Simulation summary

1. Si: silicon with 1 F and 2 Si added, structure 05c48e: PBEsol energy difference ΔE with respect to the starting configuration -0.36 eV